DFT results

## appearance of Br⁺ from gaseous SnBr₂ under electron impact (co-products: SnBr + 2 e⁻)
PBE0-D3(BJ)//ωB97X-D3(BJ) results
remark: not checked against measurements
thermochemical threshold at 0 K: 15.11 eV

## gas-phase dissociative ionization e⁻ + B(O)Me → BMe⁺ + O + 2 e⁻
CCSD(T)//ωB97X-D3(BJ) results
remark: not checked against measurements
thermochemical threshold at 0 K: 18.00 eV

## the gas-phase dissociative electron attachment e⁻ + TaCl4I → TaCl4 + I⁻
r2SCAN-D4//ωB97X-D3(BJ) results
remark: not checked against measurements
thermochemical threshold at 0 K: -0.73 eV

## gas-phase dissociative electron attachment e⁻ + AlMe(nBu) → Al(nBu) + CH3⁻
PBE0-D3(BJ)//ωB97X-D3(BJ) results
remark: not checked against measurements
thermochemical threshold at 0 K: 2.11 eV

## gas-phase dissociative ionization e⁻ + Ge(NMe2)2 → Ge(NMe2)⁺ + NMe2 + 2 e⁻
PBE0-D3(BJ)//ωB97X-D3(BJ) results
remark: not checked against measurements
thermochemical threshold at 0 K: 9.27 eV

## gas-phase dissociative electron attachment e⁻ + TaCl4(OtBu) → TaCl4⁻ + OtBu
B2GP-PLYP-D3(BJ)//ωB97X-D3(BJ) results
remark: not checked against measurements; a ground state's spin is unsure
thermochemical threshold at 0 K: 2.80 eV

## Br⁻ production by DEA to gas-phase BrCN with CN as the neutral fragment, parent molecule: cyanogen bromide
B2GP-PLYP-D3(BJ)//ωB97X-D3(BJ) results
remark: not checked against measurements
thermochemical threshold at 0 K: 0.65 eV

## gas-phase ion-pair dissociation e⁻ + InF₂Br → InF₂⁺ + Br⁻ + e⁻
PBE0-D3(BJ)//ωB97X-D3(BJ) results
remark: not checked against measurements
thermochemical threshold at 0 K: 8.86 eV